Computed values

compound, space group, method, volume [Å³ per atom]
ErBr₃, C2/m, r2SCAN+rVV10, 33.5
C₂₈H₂₂Br₄O₄, P-1, r2SCAN+rVV10, 10.2
Zn₅Ni₄Fe, P4/mmm, DFT (r2SCAN), 11.8
TiNbMnCo, F-43m, DFT (r2SCAN), 13.8